| formula | theory | remark | Hirshfeld partial charge on V in the reaction product [e] | partial charge on the reaction-site silicon of the product (Hirshfeld) [e] |
|---|---|---|---|---|
| the gas-phase addition VOCl3 + Si2H6 → V(SiH3O)(SiH3)Cl3 | ωB97X-D3(BJ) | a species has a lower, rearranged form | 0.34 | 0.43 |